Calculated properties

Q: What does r²SCAN+rVV10 give for the ligand transfer F* + TiCl4 → Cl* + TiFCl3, which hands Cl to a top Zr atom (originally bonded to 5 F and 3 O; already with 2 Cl in place of as many F) on F-terminated m-ZrO2(-111) (18.0 F nm⁻²) (1.33 nm² cell) (remark: a ligand has nearly transferred in the adsorbed state; other bonds change too; the saddle covers only part of the step; the starting surface has a lower form; the surface is metastable, as it has a lower form)?
A: The ΔZPE of activation from the adsorbed state is 0.00 eV.

Task: estimate the r²SCAN+rVV10 result for the reaction Si-Si + HCl → Si-Cl + H-Si of one molecule with one Si-Si bond in amorphous silicon nitride with excess silicon and 13 at.% incorporated H (SiN:H, simulated as Si52N56H16) (at one 2.28 Å bond picked as typical, with the attacked Si bonded to 2 N and 2 Si, and the leaving Si to 2 N and 2 Si at angles of 86°, 102° and 119° to the bond) (remark: the glass is a bond-switching model; other bonds change too; the highest of 2 saddles; the attacked bond doesn't fully break).
Answer: ΔE_ZPE at the TS (vs. free gas + empty glass) -0.01 eV

Q: What does DFT (r2SCAN) give for a Zn atom (bonded to 4 O at 1.94 to 2.18 Å) in amorphous In-Zn oxide (In:Zn = 2:1) (defect-free, quenched sample 6) (remark: such values missed their lab check; a learned potential made the glass)?
A: The ⁶⁷Zn NMR quadrupolar coupling parameter C_Q is 27.6 MHz and the asymmetry parameter of the nuclear quadrupole interaction is 0.28.

Task: estimate the r²SCAN+rVV10//rev-vdW-DF2 result for the reaction Rh(C2H4)2(acac)* → Rh(CH3C(O)CHC(CH2)O)(C2H4)2* + H* on Rh(211) precovered with 11.2 H per nm² (1.78 nm² cell, acac: acetylacetonate) (remark: the same calculation in rev-vdW-DF2 missed its lab check on clean surfaces' barriers; any barrier to entering the layer is left out; the slab's lower magnetic state isn't used).
Answer: transition-state energy relative to the gas-phase reactant -2.38 eV

Q: What does DFT (r2SCAN) give for the H interstitial next to a P dopant on a Si site (H_i–P_Si) in alpha-quartz silicon(IV) oxide (net spin 1 μB at charge -1 and 0 μB at charge -2, in a metastable form at charge -2) (remark: one charge is never the lowest (negative U); the pair isn't bound at some charges; such energies were too low in their lab check)?
A: The vertical excitation energy from the defect level to the CBM, initial charge state -2 is 2.42 eV and the vertical transition energy for radiative hole capture, initial charge state -2 is 4.19 eV.

Q: What does hybrid DFT (HSE06) give for a Ti dopant on a Ga site (Ti_Ga) in zinc blende gallium monophosphide (F-43m) (charge 0, spin 1/2, about D2 symmetry, nucleus: P with 4 Ga at 2.35 to 2.36 Å, 5.97 Å from the atom with the most spin, mean of 4 alike) (remark: the isotropic part lacks core polarization)?
A: The eigenvalue of A(³¹P) closest to zero is 2.24 MHz, the intermediate-magnitude principal value of the ³¹P hyperfine tensor is 2.34 MHz and the largest-magnitude principal value of the ³¹P hyperfine tensor is 3.57 MHz.

Task: estimate the DFT (r2SCAN) result for an O atom (bonded to 2 Ga and 1 Zn; 3.45 Å from the defect) at an O vacancy with one H 3.4 Å away (charge +1; as H on metal; the missing O was bonded to 2 Ga and 1 Zn; the metals nearest to the vacant site are Ga at 1.7 Å, Ga at 2.0 Å, Zn at 2.1 Å, Ga at 3.3 Å and Zn at 3.4 Å) in amorphous Ga-Zn-O with Ga:Zn = 2:1 (remark: such values missed their lab check; a learned potential made the glass).
Answer: C_Q (e²qQ/h) of ¹⁷O 4.63 MHz and asymmetry parameter of the nuclear quadrupole interaction 0.10

Q: What does hybrid DFT (HSE06) give for a Mo dopant on a Zn site (Mo_Zn) in orthorhombic ordered Mg0.5Zn0.5O (Pmc2_1) (an ordered alloy)?
A: The zero-phonon energy for electron capture at a centre of charge +3 is 2.57 eV, the reorganization energy for electron capture by the q = +3 defect is 1.07 eV, the avg. phonon energy (e⁻ capture at q = +3) is 84 meV, the classical electron capture barrier ΔE_b (initial charge +3) is 0.52 eV, the emission peak energy for radiative electron capture in charge state +3 is 1.50 eV and the emission FWHM at 300 K for electron capture in charge state +3 is 0.74 eV.

Q: What does LAK on r²SCAN geometries give for an In atom (neighbours O at 2.09, 2.09, 2.11, 2.17 and 2.43 Å; nearest metal Zn at 2.83 Å; 4.85 Å from the defect) at an O vacancy holding one H (charge 0; as H on metal; the missing O was bonded to 4 Zn; nearest metals Zn at 1.9 Å, Zn at 2.1 Å, Zn at 2.1 Å, Zn at 2.7 Å and Zn at 3.3 Å) in amorphous In-Zn oxide (In:Zn = 1:3) (remark: not checked against measurements; a learned potential made the glass; the structure isn't a minimum in HSE06; it may ionize in a larger cell; the isotropic part lacks core polarization; this form is never the stable one in HSE06)?
A: The ¹¹⁵In Fermi contact hyperfine coupling is 96.0 MHz, the smallest-magnitude eigenvalue of the In-115 hyperfine matrix is 94.0 MHz, the principal ¹¹⁵In hyperfine coupling constant of intermediate magnitude is 95.0 MHz and the largest-magnitude eigenvalue of the In-115 hyperfine matrix is 98.0 MHz.

Task: estimate the HSE06 on r²SCAN geometries result for an O atom (bonded to 4 Zn; to 3 Zn without the defect; 3.35 Å from the defect) at an O vacancy holding one H (charge -1; as H on metal; the missing O was bonded to 1 In and 3 Zn; nearest metals Zn at 1.7 Å, Zn at 1.9 Å, In at 2.1 Å, Zn at 2.6 Å and Zn at 2.9 Å) in amorphous In-Zn-O with In:Zn = 1:5 (remark: such values missed their lab check; a learned potential made the glass; it may ionize in a larger cell; metals trap two of the electrons, and in HSE06 such forms are almost never as stable as charge +1).
Answer: C_Q (e²qQ/h) of ¹⁷O -2.76 MHz

Q: What does r²SCAN+rVV10//rev-vdW-DF2 give for the reaction SiH3N(C(CH3)(NCH3))(CH3)* ⟶ Me-amd* + SiH3* on a NiSi(010) slab terminated by Ni and Si (cell axes ordered b < a < c) (Me-amd: N,N'-dimethylacetamidinate) (remark: the same calculation in rev-vdW-DF2 missed its lab check; it probably has a faster way to split)?
A: The transition-state energy relative to the adsorbed reactant is 0.41 eV and the transition-state energy relative to the gas-phase reactant is -2.09 eV.

Q: What does hybrid DFT (HSE06) give for Ca on Si's site in 4H-SiC (P63mc) (4H polytype, charge +1, spin 3/2, on the quasi-cubic site of Si, about Cs symmetry, nucleus: C with 4 Si at 1.88 to 1.89 Å, 2.86 Å from the atom with the most spin, mean of 2 alike) (remark: a state with opposed spins is lower; the ground state is unsure)?
A: The isotropic ¹³C hyperfine coupling constant is 4.83 MHz, the anisotropic ¹³C HFC A_aniso (A∥ = A_iso + 2A_aniso) is 2.04 MHz, the spin density integrated over the atom's Voronoi cell is 0.053 electrons, the PAW-sphere s spin population of the atom is 0.003 electrons and the p contribution to the site's PAW-sphere spin magnetisation is 0.032 electrons.